Relaxed structures from a DFT study of SiH3 adsorbed on Pt(111)

They can include metastable forms and reference structures, such as a clean host or a free molecule. Learned potentials proposed many of the starting structures, and made any amorphous part.

A slab (H3Pt76Si), relaxed in rev-vdW-DF2 with the first 38 atoms held:
80
Lattice="12.1874 0 0 -6.0937 10.5546 0 0 0 22.5" pbc="T T F"
Pt 0 0 6
Pt 4.811 0.555 6
Pt 9.622 1.111 6
Pt 2.245 1.667 6
Pt 7.056 2.222 6
Pt -0.321 2.777 6
Pt 4.49 3.333 6
Pt 9.301 3.889 6
Pt 1.924 4.444 6
Pt 6.735 5 6
Pt -0.641 5.555 6
Pt 4.169 6.111 6
Pt -3.207 6.666 6
Pt 1.604 7.222 6
Pt 6.414 7.777 6
Pt -0.962 8.333 6
Pt 3.849 8.888 6
Pt -3.528 9.444 6
Pt 1.283 9.999 6
Pt 3.207 0.37 8.283
Pt 8.018 0.926 8.283
Pt 0.641 1.481 8.283
Pt 5.452 2.037 8.283
Pt 10.263 2.592 8.283
Pt 2.886 3.148 8.283
Pt 7.697 3.703 8.283
Pt 0.321 4.259 8.283
Pt 5.132 4.814 8.283
Pt -2.245 5.37 8.283
Pt 2.566 5.925 8.283
Pt 7.377 6.481 8.283
Pt 0 7.036 8.283
Pt 4.811 7.592 8.283
Pt -2.566 8.147 8.283
Pt 2.245 8.703 8.283
Pt -5.132 9.258 8.283
Pt -0.321 9.814 8.283
Pt 4.49 10.369 8.283
Pt 1.606 0.181 10.541
Pt 6.423 0.744 10.541
Pt 11.227 1.296 10.543
Pt 3.85 1.85 10.541
Pt 1.278 2.962 10.541
Pt 6.099 3.516 10.544
Pt 3.529 4.626 10.541
Pt 0.959 5.737 10.542
Pt 5.782 6.288 10.542
Pt -1.601 6.848 10.544
Pt 3.211 7.405 10.54
Pt -4.164 7.953 10.541
Pt 0.646 8.518 10.542
Pt 5.456 9.069 10.541
Pt -1.92 9.628 10.541
Pt 2.892 10.189 10.542
Pt 8.67 2.42 10.563
Pt -1.293 4.071 10.564
Pt 8.352 5.171 10.564
Pt 0.007 0.008 12.834
Pt 4.818 0.564 12.832
Pt 9.628 1.114 12.837
Pt 2.255 1.673 12.832
Pt 7.064 2.224 12.838
Pt -0.306 2.785 12.838
Pt 4.5 3.342 12.834
Pt 1.935 4.452 12.834
Pt 6.74 5.012 12.837
Pt -0.628 5.564 12.837
Pt 4.175 6.12 12.833
Pt -3.203 6.681 12.838
Pt 1.613 7.231 12.834
Pt 6.422 7.786 12.834
Pt -0.954 8.34 12.835
Pt 3.857 8.894 12.834
Pt -3.519 9.453 12.833
Pt 1.29 10.006 12.836
Pt 9.309 3.897 12.981
Si 9.325 3.927 15.316
H 9.374 2.528 15.846
H 8.089 4.596 15.828
H -1.666 4.675 15.815

A slab (H3Pt76Si), relaxed in rev-vdW-DF2 with the first 38 atoms held:
80
Lattice="12.1874 0 0 -6.0937 10.5546 0 0 0 22.5" pbc="T T F"
Pt 0 0 6
Pt 4.811 0.555 6
Pt 9.622 1.111 6
Pt 2.245 1.667 6
Pt 7.056 2.222 6
Pt -0.321 2.777 6
Pt 4.49 3.333 6
Pt 9.301 3.889 6
Pt 1.924 4.444 6
Pt 6.735 5 6
Pt -0.641 5.555 6
Pt 4.169 6.111 6
Pt -3.207 6.666 6
Pt 1.604 7.222 6
Pt 6.414 7.777 6
Pt -0.962 8.333 6
Pt 3.849 8.888 6
Pt -3.528 9.444 6
Pt 1.283 9.999 6
Pt 3.207 0.37 8.283
Pt 8.018 0.926 8.283
Pt 0.641 1.481 8.283
Pt 5.452 2.037 8.283
Pt 10.263 2.592 8.283
Pt 2.886 3.148 8.283
Pt 7.697 3.703 8.283
Pt 0.321 4.259 8.283
Pt 5.132 4.814 8.283
Pt -2.245 5.37 8.283
Pt 2.566 5.925 8.283
Pt 7.377 6.481 8.283
Pt 0 7.036 8.283
Pt 4.811 7.592 8.283
Pt -2.566 8.147 8.283
Pt 2.245 8.703 8.283
Pt -5.132 9.258 8.283
Pt -0.321 9.814 8.283
Pt 4.49 10.369 8.283
Pt 1.605 0.181 10.541
Pt 6.423 0.744 10.541
Pt 11.227 1.296 10.543
Pt 3.85 1.85 10.541
Pt 1.278 2.962 10.541
Pt 6.099 3.516 10.544
Pt 3.529 4.626 10.541
Pt 0.959 5.737 10.542
Pt 5.782 6.288 10.542
Pt -1.601 6.848 10.544
Pt 3.211 7.405 10.54
Pt -4.164 7.953 10.541
Pt 0.645 8.518 10.542
Pt 5.456 9.069 10.541
Pt -1.92 9.628 10.541
Pt 2.892 10.189 10.542
Pt 8.67 2.42 10.563
Pt -1.294 4.071 10.564
Pt 8.351 5.171 10.564
Pt 0.007 0.008 12.833
Pt 4.818 0.564 12.832
Pt 9.628 1.114 12.837
Pt 2.255 1.673 12.832
Pt 7.063 2.224 12.838
Pt -0.306 2.785 12.838
Pt 4.5 3.342 12.834
Pt 1.935 4.452 12.835
Pt 6.74 5.011 12.837
Pt -0.628 5.564 12.837
Pt 4.175 6.12 12.833
Pt -3.203 6.681 12.838
Pt 1.613 7.231 12.834
Pt 6.422 7.786 12.834
Pt -0.954 8.34 12.835
Pt 3.857 8.894 12.834
Pt -3.519 9.453 12.833
Pt 1.29 10.006 12.836
Pt 9.309 3.897 12.981
Si 9.323 3.926 15.317
H 9.387 2.529 15.845
H 8.079 4.582 15.828
H -1.677 4.689 15.816
